According to GGA-PBEsol, Zr on the Ir site (ZrIr) in rutile-type IrO2 (1 of 8 replaced) has an electronic density of states near the Fermi level (within about 0.4 eV) of 0.444 states/eV per atom.

At the TASK level, a substitutional Be atom (BeB) (6-fold site) in α-B (1 of 48 replaced) shows a net μ_spin per cell of 0.993 μB and a maximum site-projected spin moment of 0.325 μB.

According to LDA, the BaSiSe3 (001) surface (C2/m, No. 12) (21.3 Å slab) has an electron affinity of 2.99 eV.

At the HSE level, a neutral O vacancy (VO) (site 2 of 3) in Sr2HfSnO6 (P21/c, No. 14) (supercell size: 40 atoms) shows a theoretical widest gap in the density of states around E_F of 3.973 eV and a theoretical ε(lowest unoccupied) − ε(highest occupied) of 3.973 eV.

According to BEEF-vdW, a neutral Rh vacancy (site 3 of 3) in Y4Rh3Pt (P4/mmm) (32-atom cell, from the pure elements) (remark: doubtful: it includes the strain energy of another functional's geometry) has a formation enthalpy of 1.77 eV.

According to GGA-PBEsol, the Sc2TiAs3 (110) surface (I4/mmm, No. 139) (8.0 Å slab) has a surface energy of 0.72 J/m².

At the r²SCAN level, the Sc2S2Se (100) surface (Immm, No. 71) (3.7 Å slab) shows an electron affinity of 4.17 eV.

According to r²SCAN, the W2Fe3Si (10-10) surface (P63/mmc, No. 194) (8.1 Å slab) has a net magnetization of 1.27 μB/atom.

At the AM05 level, Ga on the Al site (GaAl) (site 1 of 4) in SrLa3Al8 (P3m1, No. 156) (1 of 24 replaced) (remark: doubtful: it includes the strain energy of another functional's geometry) shows a ΔE_sub of -0.23 eV.

At the HSE level, BaPbAl4O8 (Pm) shows a hole conductivity effective mass (directional harmonic mean) of 2.417 mₑ and an energy of mixing ΔE_mix (reference states: BaAl2O4 and PbAl2O4, both in space group Ama2) of 1.657 meV per atom.

At the PBEsol+DMFT level, MnFe8 (I4/mmm) shows a largest lasting magnetic moment of any d shell in the paramagnetic regime of 1.748 μB and a maximum instantaneous local moment of a d shell of 2.593 μB.

At the rVV10 level, Cd on the Ti site (CdTi) in 1T-TiSe2 (P-3m1, No. 164) (1 of 9 replaced) shows an electronic density of states near the Fermi level (within about 0.4 eV) of 0.379 states/eV per atom.

At the LAK level, a neutral Ga vacancy (VGa) (site 4 of 6) in InGa6AlP8 (P1, No. 1) (32-atom cell, chemical potentials of the pure elements) (remark: doubtful: it includes the strain energy of another functional's geometry) shows a formation enthalpy of 3.14 eV.

According to SOGGA, a neutral S vacancy (site 5 of 5) in TaW3S5Se3 (Pm) (24-atom cell, from the pure elements) (remark: doubtful: it includes the strain energy of another functional's geometry) has a formation enthalpy of 3.17 eV.

At the rMS-RPBEl level, the In2AlAs3 (110) surface (C2221, No. 20) (5.6 Å slab) (remark: doubtful: the cells may differ in a second way, such as a distortion that only some of them made, so their differences needn't come from the stated change) shows a valence band maximum below the vacuum level of 4.34 eV.

At the HSE level, Ca on the Rb site (CaRb) (10-fold site) in Rb5CoTeO2 (P4/mmm, No. 123) (1 of 20 replaced) shows a maximum site-projected spin moment of 1.954 μB.

At the r²SCAN+rVV10 level, Hf2ZrCo (Cmc21) shows a volume of 19.1 Å³ per atom.

According to GGA-PBEsol, a neutral N interstitial in TiAgAl2 (I-4m2) (36-atom cell, from the pure elements) has a formation enthalpy of -1.74 eV.

According to HSE, Ga on the Nb site (GaNb) in hexagonal NbB2 (4.17% Ga doping) has an electronic density of states near the Fermi level (within about 0.4 eV) of 0.285 states/eV per atom.

According to r²SCAN-L, SrMo17C18 (R3m, No. 160) has an electronic density of states near the Fermi level (within about 0.4 eV) of 0.401 states/eV per atom.

According to r²SCAN, As on the P site (AsP) (next to 4 Sc, 4 Ti and 1 Zr) in ScZrTi2P2 (I4mm, No. 107) (1 of 10 replaced) has a lattice parameter a of 3.715 angstrom, a c lattice constant of 14.47 angstrom, an average distance from the dopant site to its 9 nearest neighbors of 2.726 angstrom and a relative change in volume per atom of 0.715 %.

According to vdW-DF-C09, Ti4Nb2CN5 (C2/m, No. 12) has an electronic density of states near the Fermi level (within about 0.4 eV) of 0.408 states/eV per atom.

At the GGA-PBEsol level, the (10-10) surface of Y3NiGa3Si2 (P-62m) (11.8 Å film) shows a surface energy of 1.23 J/m².

According to TM, the (001) surface of VIr2Al8 (Immm) (16.6 Å film) (remark: doubtful: it includes the strain energy of another functional's geometry) has a surface energy of 2.41 J/m².